First-principles data

DFT (r2SCAN) run on CaIrO4 (space group #4) finished: rigidity modulus = 59 GPa, elastic modulus (E) = 152 GPa
DFT (r2SCAN) run on YHf4N6 (space group #63) finished: rigidity modulus = 141 GPa, elastic modulus (E) = 350 GPa
DFT (r2SCAN) run on MoSn15Ge8Si7As (space group #1) finished: rigidity modulus = 31 GPa, elastic modulus (E) = 79 GPa
DFT (r2SCAN) run on CuCoS2 (space group #122) finished: rigidity modulus = 23 GPa, elastic modulus (E) = 63 GPa
DFT (r2SCAN) run on FeNi11Al4 (space group #139) finished: rigidity modulus = 93 GPa, elastic modulus (E) = 242 GPa
r2SCAN+rVV10 run on Na2MgCl4 (space group #227) finished: rigidity modulus = 11 GPa, elastic modulus (E) = 30 GPa
DFT-LDA run on Hf2ZrSi2Se (space group Pmmn) finished: rigidity modulus = 72 GPa, elastic modulus (E) = 183 GPa
DFT (r2SCAN) run on Gd2Cr3O12 (space group #32) finished: rigidity modulus = 29 GPa, elastic modulus (E) = 71 GPa